Computed values

When intermetallic Pd3Au7 (space group C2/m) is calculated with r²SCAN, the colour CIELAB (L*) is 80, the colour CIELAB (a*) is 2, the colour CIELAB (b*) is 3 and the colour CIELAB (C*) is 4.

When Pd2Pt (space group I4/mmm) is calculated with r²SCAN, the colour CIELAB (L*) is 88, the colour CIELAB (a*) is 1, the colour CIELAB (b*) is 3 and the colour CIELAB (C*) is 4.

We ran r²SCAN on LaAgAuSi2 (space group I-4m2) and found that its colour CIELAB (L*) is 75, its colour CIELAB (a*) is -1, its colour CIELAB (b*) is -2 and its colour CIELAB (C*) is 2.

When Y2VMoSi2C (space group Cm) is calculated with r²SCAN, the colour CIELAB (L*) is 76, the colour CIELAB (a*) is 1, the colour CIELAB (b*) is 3 and the colour CIELAB (C*) is 3.